At the r2SCAN meta-GGA level, a slab cut parallel to the (110) plane of FeIr$_4$Zn (t ≈ 8 Å, outermost Fe atoms replaced with Co) (remark: doubtful) shows a WF of 5.1 eV.